Al3AsGaSb3 (Pmm2, No. 25), under biaxial strain of -1.5% in the (100) plane; HSE06; lowest zone-center optical phonon frequency (negative if imaginary): 63.66 cm-1
Pb4S3Se2Sn (I4mm, No. 107); PET-OMAD-S (machine-learned potential); heat of formation: -0.52 eV atom⁻¹